First-principles data

Q: What does DFT (r2SCAN) give for ScNiC2 in P4/nmm?
A: The ΔEf is -0.37 eV atom⁻¹.

Task: estimate the DFT (r2SCAN) result for trigonal CdAs2O6 (cadmium metaarsenate) in P-31m, No. 162.
Answer: elongation of the Wulff shape 1, flatness of the minimum-surface-energy crystal shape 1.27, Wulff-averaged surface energy 0.93 J/m2, formation energy at a particle size of 5 nm -1.324 eV atom⁻¹, sphericity of the equilibrium crystal shape 0.92 and contribution of {0001} to the surface area of the equilibrium crystal shape (ECS) 0.1 %

Q: What does DFT (r2SCAN) give for a (11-20) slab of trigonal Ir3Si2 in P-3m1, No. 164?
A: The work function is 5.11 eV.

Task: estimate the r2SCAN+rVV10 result for rhombohedral BaPb(BO3)2 in R-3, No. 148.
Answer: magnetization M 0.00 μ_B/atom

Q: What does DFT (r2SCAN) give for the point defect N_{i} in B2 RhZn?
A: The N–host binding energy for a single guest atom is -1.77 eV, the relaxation volume of one N interstitial is 9.8 Å^3 and the M_tot(host cell + one N atom) − M_tot(host cell) is 0.00 Bohr magnetons.

Task: estimate the DFT (r2SCAN) result for orthorhombic Sc5Rh2Ga4 in Pbam, No. 55.
Answer: magnetization M 0.00 μ_B/atom

Task: estimate the r2SCAN, against HSE06's band edges result for the point defect Cr_{In} in stannite-type CuZn2InS4.
Answer: defect donor level below the conduction band edge 1.41 eV, acceptor energy level EA measured from the top of the valence band 1.49 eV, energy separation between the deepest defect level and the nearest band edge 0.63 eV, defect PL peak position 1.10 eV and classical barrier for nonradiative carrier capture 0.97 eV

Task: estimate the r2SCAN+rVV10 result for a (20-1) slab of monoclinic Pb5Bi4 in C2/m, No. 12.
Answer: E_surf 0.39 J/m2

Q: What does DFT (r2SCAN) give for rhombohedral Ni2AuSn4 in R-3m, No. 166?
A: The shear modulus is 44 GPa and the Young's modulus is 115 GPa.

Q: What does r2SCANh give for trigonal Lu2O2Se (lutetium oxyselenide) in P-3m1, No. 164?
A: The V/N is 16.2 A^3/atom.

Q: What does r2SCAN, against HSE06's band edges give for the point defect Si_{P} in cubic indium phosphide in F-43m, No. 216?
A: The energy separation between the deepest defect level and the nearest band edge is 0.19 eV and the dopant acceptor ionization energy EA − EV is 0.19 eV.

Task: estimate the DFT (r2SCAN) result for a (112) slab of tetragonal Y2Zn7Al in P4mm, No. 99 (remark: on the ZnAl side of (112), N next to Y, H to Y and Zn).
Answer: r²SCAN barrier height Eb for dissociative chemisorption of gaseous NH3 0.04 eV, energy barrier for NH3 dissociation from the molecularly adsorbed state (r²SCAN) 1.21 eV and r2SCAN saddle-point energy for NH3 dissociation 0.036 eV

Q: What does DFT (r2SCAN) give for a (001) slab of monoclinic Ti8C4N3 in C2/m, No. 12?
A: The r2SCAN energy change on adsorption of H2 without dissociation is -0.18 eV.

Q: What does DFT (r2SCAN) give for orthorhombic Fe3Ni3Pt2 in Pmmm, No. 47?
A: The shear modulus is 94 GPa and the Young's modulus is 245 GPa.

Task: estimate the DFT (r2SCAN) result for LuZr5Ge4 in P4/m.
Answer: compression modulus 120 GPa

Q: What does DFT (r2SCAN) give for a neutral O vacancy in Gd2Ge2O7 in P1?
A: The vacancy-induced change in total magnetic moment is 0.00 Bohr magnetons.